non-crystalline SiO2 with 4.1 surface OH groups per square nanometer, reaction Mo(CO)6 → Mo(CO)5* + CO at a full inhibitor layer of 1,3-dimethylimidazol-2-ylidene (bound by IMe + H* → C5H9N2*; 0.7 per nm²), surface cell area 1.45 nm², p = 10 Pa
functional: transition-state theory on optB88-vdW//r²SCAN+rVV10
remark: not checked against measurements; an unconfirmed saddle; one patch of a glass that a learned potential made; the slab has a lower form; with estimated vibrations
log10 of the net rate per site in s⁻¹, ignoring competing reactions (150 °C): -4.5
log10 of the net rate per site in s⁻¹, ignoring competing reactions (250 °C): -3.7
log10 of the net rate per site in s⁻¹, ignoring competing reactions (350 °C): -3.1

a-Si3N4 with 4.3 NH2/nm² and 4.3 NH/nm², reaction N-H* + Ru(tmm)(CO)3 → N-Ru(CO)3(tmm·H)* (Ru(tmm)(CO)3 = tricarbonyl(trimethylenemethane)ruthenium) at a full inhibitor layer of acetic acid (bound by AcOH + NH2* → C2H3O2* + NH3; 4.3 per nm²), less one molecule per cell,, surface cell area 1.16 nm², p = 10 Pa
functional: transition-state theory on HSE06-D3(BJ)//r²SCAN+rVV10
remark: not checked against measurements; from a constrained structure, not a true saddle; its edge-sharing tetrahedra may be unusually reactive; one patch of a glass that a learned potential made; the product can fall back, so it assumes a further step that takes 1 s; the slab has a lower form; the true top may be higher; with estimated vibrations
log10 of the net rate per site in s⁻¹, ignoring competing reactions (150 °C): -20.7
log10 of the net rate per site in s⁻¹, ignoring competing reactions (250 °C): -19.3
log10 of the net rate per site in s⁻¹, ignoring competing reactions (350 °C): -18.4

clean ruthenium (0001) surface, reaction SiMe3(NHSiMe3) → hmds* + H* (by N-H scission; SiMe3(NHSiMe3) = hexamethyldisilazane), surface cell area 1.01 nm², p = 10 Pa
functional: transition-state theory on r²SCAN+rVV10
remark: this method missed its lab check on sticking probabilities; assumes that the H is carried off; with estimated vibrations
log10 of the net rate per site in s⁻¹, ignoring competing reactions (150 °C): 0.4
log10 of the net rate per site in s⁻¹, ignoring competing reactions (250 °C): -0.2
log10 of the net rate per site in s⁻¹, ignoring competing reactions (350 °C): -0.6
log10 of the net rate per site in s⁻¹, ignoring competing reactions (450 °C): -0.9